First-principles data

(100) beta-niobium oxyphosphate surface (Pnma) by r2SCAN -> surface energy γ 0.91 J/m^2